First-principles data

(112̄0)-oriented rhombohedral AsClInLi surface [R3m, rhombohedral], d_slab = 6.3 Å by HSE06@PBE → ionisation energy 5.52 eV